Computed values

RPBE//r²SCAN+rVV10 gives the reaction SiF4(g) → SiF3* + F* (dissociative adsorption) at the two atoms of one dimer (bare Si and bare Si) on otherwise H-terminated Si(001)-(2×1) (periodic cell with a 2.36 nm² cross section) (remark: r2SCAN+rVV10 missed its lab check on barriers) a barrier height ΔE‡ referenced to the adsorbed reactant state of 0.35 eV, a barrier height measured from the separated reactants of 0.52 eV, a barrier ΔE‡ to the back reaction of 1.99 eV and an overall ΔE‡ (greatest rise from any state to any that follows it) of 0.52 eV.
ωB97M-V//ωB97X-D3(BJ) gives the gas-phase dissociation tBuCOOH → tBu + HOCO (parent molecule: pivalic acid) (remark: not checked against measurements) an energy required to break the bond at T = 0 K of 3.86 eV.
harmonic transition-state theory on RPBE//rev-vdW-DF2 gives the surface step RhCl3* + Al* → RhCl2* + AlCl* on the (111) face of rhodium (remark: no saddle, as the path falls straight to the products) a log10 of the site-normalized forward rate constant in s⁻¹ at unit coverages, 200 °C of 13.0, a log10 of the site-normalized forward rate constant in s⁻¹ at unit coverages, 300 °C of 13.1 and a log10 of the site-normalized forward rate constant in s⁻¹ at unit coverages, 400 °C of 13.1.
LC-ωPBE-D3(BJ)/SMD//B3LYP-D4 gives H2PO4⁻-induced splitting of Si(OH)2F-OSi(OH)3 (SiO2 model cluster) at its Si–O bond under aqueous conditions (extra explicit waters: 3, etchant: 1 M, mechanism: associative) (remark: this method missed its lab check; the change with temperature is unreliable) a log10 of the per-bond transition state theory rate in s⁻¹ at 80 °C in 1 M etchant of 5.6 and a log10 of the per-bond transition state theory rate in s⁻¹ at 160 °C in 1 M etchant of 5.6.
r²SCAN+rVV10 predicts that a freestanding (-111)-oriented monoclinic HfO2 (P21/c) thin film with a thickness of 5 cation layers (with 2 adsorbed H2O per face in a 44 Å² surface unit cell) (remark: not checked against measurements) has an average metal–OH bond length of surface μ_2-OH of 2.19 Å, a mean Bader charge of surface μ_2-OH of -0.69 e, an average M–H2O bond length for surface H2O coordinated to 1 cation of 2.27 Å and an average Bader charge on surface H2O species coordinated to 1 metal atom of 0.02 e.
r²SCAN+rVV10 on rescaled r²SCAN geometries gives oxygen trapped by the niobium vacancy in niobium trialuminide [I4/mmm, tetragonal] (O neighboring 4 Al, incl. Nb vacancy formation, μ_O from H2O with H2 as product, μ_Nb from pure Nb) (remark: not checked against measurements) an E_sol (no ZPE) of 1.68 eV and a solution energy including r2SCAN zero-point energy of 1.44 eV.
PBEsol ΔSCF on r²SCAN+rVV10 geometries gives an N atom (in C8H23N4Zr; bonded to 2 C and Zr, and to 2 W of the surface) of reacted Zr(NMe2)4 (split into C8H23N4Zr (on W) and H (on W)) on clean W(110) surface (at a coverage of 0.88/nm²) (remark: its lab check passed, but had no case like this; other products may be lower) an EB(N 1s) (EF = 0, calibrated to one experimental line) of 399.28 eV.
optB88-vdW//rev-vdW-DF2 gives the reaction Al(N(CH3)2)(iPr-amd)* → Al(N(CH3)2)* + iPr-amd* on Al-terminated θ-CuAl2(001) (iPr-amd: N,N'-diisopropylacetamidinate) (remark: this method puts whole depositions too far uphill) an energy of reaction with all species adsorbed separately of 0.20 eV.
transition-state theory on HSE06-D3(BJ)//r²SCAN+rVV10 predicts that the reaction Mo(cht)(CO)3 → Mo(cht)(CO)2* + CO (Mo(cht)(CO)3 = tricarbonyl(cycloheptatriene)molybdenum) at a full inhibitor layer of acetylacetone (enol) (bound by Hacac + OH* → C5H7O2* + H2O; 3.6 per nm²), less one molecule per cell, on amorphous Al2O3 with 7.2 OH per nm² (1.11 nm² cell, gas at 10 Pa) (remark: not checked against measurements; a lower path may exist; an unconfirmed saddle; one patch of a glass that a learned potential made; the slab has a lower form; with estimated vibrations) has an Arrhenius activation energy referenced to the adsorbed state at 250 °C of 2.91 eV, a lg(k/s⁻¹) for the reaction starting from the adsorbed state, 250 °C of -16.2, a decadic logarithm of the reverse reaction rate constant, k in s⁻¹, at 250 °C of 9.5 and a log10 of the reaction probability per surface collision at 250 °C of -28.1.
r²SCAN+rVV10//rev-vdW-DF2 gives the reaction 5 MoO2Cl2(g) + 22 SiHCl3(g) → Mo5Si3(s) + 19 SiCl4(g) + H2(g) + 10 H2O(g) (remark: this method missed its lab check, putting depositions too far uphill) a ΔEel for the reaction of -9.58 eV, a Gibbs free energy of reaction at 200 °C and 1 bar partial pressure of each gas of -8.06 eV, a Gibbs free energy of reaction at 300 °C and 1 bar partial pressure of each gas of -8.03 eV and a Gibbs free energy of reaction at 400 °C and 1 bar partial pressure of each gas of -7.99 eV.
LC-ωPBE-D3(BJ)/SMD//B3LYP-D4 predicts that hydrolytic cleavage of the silicon–tin bond of the SiGeSn model compound SiF3-SnH3 by H2O in an aqueous medium (in neat water with 3 additional explicit waters, associative route) (remark: this method missed its lab check) has a free energy of the pre-reaction complex with respect to the isolated reactants at 25 °C of 24.6 kJ/mol, a Gibbs energy of activation Δ‡G for TS1 measured from the isolated reactants (formation of the Si-O bond, 25 °C) of 29.4 kJ/mol, a ΔG of the first intermediate (adduct) vs. separated reactants at 25 °C of 17.9 kJ/mol, a Gibbs free energy change from the separated reactants to the second intermediate, an adduct, at 25 °C of 15.7 kJ/mol, a Gibbs energy ΔG of the Si–Sn bond-breaking transition state TS3 at 25 °C referenced to infinitely separated reactants of 71.3 kJ/mol and a ΔG(isolated reactants → IM3) at 25 °C (bond broken and new group on the center in IM3) of 54.4 kJ/mol.
transition-state theory on rev-vdW-DF2//r²SCAN+rVV10 predicts that the reaction ZnEt2 → ZnEt* + Et* (dissociative adsorption) on bare TiN(100) (1.16 nm² cell) (remark: r2SCAN+rVV10 missed its lab check on barriers) has a log10 of the surface reaction rate constant in s⁻¹, starting from the adsorbed state, at 100 °C of 3.3, a log10 of the surface reaction rate constant in s⁻¹, starting from the adsorbed state, at 200 °C of 5.3, a log10 of the surface reaction rate constant in s⁻¹, starting from the adsorbed state, at 300 °C of 6.7 and a log10 of the surface reaction rate constant in s⁻¹, starting from the adsorbed state, at 400 °C of 7.6.
PBEsol on HSE06 geometries gives a vacancy on the oxygen sublattice (VO) in monoclinic zirconium dioxide [P21/c, monoclinic] (charge +1, spin 1/2, on the O site with 3 Zr at a mean 2.09 Å, about C1 symmetry, nucleus: Zr with 6 O at 2.04 to 2.26 Å, 3.47 Å from the atom with the most spin) (remark: hardly checked against measurements for such a metal; much of the isotropic part may be the PAW potential's error; the isotropic part is numerically unsure by about 3 MHz; the orbital term is left out, and may be large; the isotropic part lacks core polarization) a ⁹¹Zr Fermi contact term A_iso of -29.5 MHz.
vdW-DF2 gives Hf(NEtMe)4 adsorbed on bare Pt(111) (non-dissociative adsorption, θ = 0.60 nm⁻²) (remark: the same calculation in r2SCAN+rVV10 missed its lab check) an adsorption energy (negative if bound) of -2.44 eV.
r²SCAN-D4//ωB97X-D3(BJ) predicts that gaseous TaI2⁺ (triplet, cation of: tantalum diiodide) (remark: the singlet is spin-contaminated, so the true gap is probably about twice this) has a ΔE(triplet → singlet) excluding zero-point energy of 0.20 eV.
rev-vdW-DF2 predicts that C migration (inward) at NiSi2(111) (Si termination) (2.0 C atoms/nm², from the lowest-energy site within 2.58 Å below the surface to the lowest-energy site at a depth of 2.58–5.16 Å) (remark: not checked against measurements) has an overall energy barrier without zero-point correction of 0.93 eV, a ZPE(TS) − ZPE(IS) of -0.02 eV and a frequency factor at 300 °C of 6.1e+12 s⁻¹.
DFT (r2SCAN) predicts that interstitial O in Pd [Fm-3m] (most stable site, O next to 4 Pd) (remark: run without spin, though r2SCAN would give the crystal moments) has an O vibrational energy ħω (lowest of three modes, frozen host lattice) of 63 meV, an O vibrational energy ħω (middle of three modes, frozen host lattice) of 63 meV and a highest vibrational mode energy ħω of O (host atoms fixed) of 63 meV.
r²SCAN+rVV10 predicts that P21/c HfO2 with 3.12% of the cations replaced by Si (stress-free, Hf31SiO64 SQS supercell, one configuration) has an effective coordination number (ECN) of Si of 4.9, an average bond distance of Si to its bonded neighbors of 1.792 Å, an effective coordination number (ECN) of Hf of 6.6, an average bond distance of Hf to its bonded neighbors of 2.120 Å, an effective coordination number (ECN) of O of 3.3 and an average bond distance of O to its bonded neighbors of 2.104 Å.
PBE0-D3(BJ)//ωB97X-D3(BJ) predicts that gaseous SiOBr (name: bromooxosilicon) has an ionization energy (adiabatic) of 9.18 eV.
ωB97X-D3(BJ) gives gaseous Si(OtBu)⁻ (triplet, anion of: (tert-butoxo)silicon) a Si–O distance of 1.745 Å.
collision-limit rate theory on PBE0-D3(BJ)//ωB97X-D3(BJ) predicts that the gas-phase ligand-exchange reaction ScCl3 + BH3 → ScHCl2 + BH2Cl (remark: not checked against measurements; no saddle was found, and the real rate may be far lower) has an upper bound on log10 k_HPL at 100 °C (k in cm³/molecule/s) of -24.7, an upper bound on log10 k_HPL at 200 °C (k in cm³/molecule/s) of -21.1, an upper bound on log10 k_HPL at 300 °C (k in cm³/molecule/s) of -18.7 and an upper bound on log10 k_HPL at 400 °C (k in cm³/molecule/s) of -17.0.
DD-RSH-CAM gives Hg on Ga's site in wurtzite GaN [P63mc] (remark: a charge may not be stable; this method missed its lab check on levels) an emission FWHM at 300 K for electron capture in charge state 0 of 0.42 eV.
DFT (PBEsol) predicts that iron [Im-3m, cubic] (tensile loading in the [100] direction, uniaxial stress state) has a dilatation at 15% applied strain in tension of 4.0 %, a dilatation at 16.2% applied strain in tension of 4.3 %, a dilatation at 17.5% applied strain in tension of 4.5 %, a dilatation at 18.6% applied strain in tension of 4.7 %, a dilatation at 20% applied strain in tension of 4.9 % and a dilatation at 22.5% applied strain in tension of 5.3 %.
RPBE ΔSCF on r²SCAN+rVV10 geometries gives a surface Mo atom (bonded to 10 Mo, and to C of the adsorbate; level with the adsorbate-free surface's top heavy atom; one of 3 alike) beside the adsorbed product of the step SiMe3* → SiMe2* + Me* (earlier: SiMe3(NMe2) dissociates at its bond to NMe2) on clean Mo(110) surface (at a coverage of 0.89/nm²) (remark: its lab check passed, but had no case like this; the product may have lower forms) an EB(Mo 3d5/2) (EF = 0, calibrated to one experimental line) of 227.74 eV and a binding energy offset of the molybdenum 3d5/2 photoemission peak from the substrate's own peak of -0.16 eV.